Computed values

compound; space group; system; method; result
SrNiCuGa; R3m; Li atom occupying a Cu lattice site, site fraction 1/8; HSE; density of states N(E) averaged over approximately E_F ± 0.4 eV 0.448 states/eV per atom
ordered NbAs0.375P0.625; Pmm2; Ta atom occupying a Nb lattice site (site 8 of 8), 12.5% Ta-doped; r2SCAN-L; density of states N(E) averaged over approximately E_F ± 0.4 eV 0.273 states/eV per atom
TiVO4; I4_1md; -; r²SCAN; "density of states N(E) averaged over approximately E_F ± 0.4 eV 0.262 states/eV per atom; spin polarisation near the Fermi level 99.68 %; max. atomic spin moment m_s 0.881 Bohr magnetons"
SrY3In4; P4/mmm; neutral Y on the Sr site, simulation box of 32 atoms; HISS; density of states N(E) averaged over approximately E_F ± 0.4 eV 0.462 states/eV per atom
Y2Sc4Sn3O2; I4/mmm; As atom occupying a Sn lattice site (8-fold site), site fraction 1/9; optPBE-vdW; density of states N(E) averaged over approximately E_F ± 0.4 eV 0.558 states/eV per atom
Pt6PdSn; P4/mmm; neutral Sn-site vacancy, simulation box of 32 atoms; MS-B86bl; density of states N(E) averaged over approximately E_F ± 0.4 eV 1.075 states/eV per atom
TiNi2Al5; P2/m; -; LDA; density of states N(E) averaged over approximately E_F ± 0.4 eV 0.614 states/eV per atom
Pt2Pd7; P-62m; -; GGA-PBEsol; density of states N(E) averaged over approximately E_F ± 0.4 eV 1.722 states/eV per atom